{"formula": "PtSnSe", "sg": "R3", "xc": "GGA-PBE", "ΔE_f [eV per atom]": -0.56}
{"formula": "K2PtSb", "sg": "Cmcm", "xc": "r²SCAN+rVV10", "ΔE_f [eV per atom]": -0.46}
{"formula": "RbFe2F6", "sg": "Pnma", "xc": "r²SCAN+U", "ΔE_f [eV per atom]": -2.75}
{"formula": "SrMnZnAs2", "sg": "P-3m1", "xc": "r²SCAN+rVV10", "ΔE_f [eV per atom]": -0.86}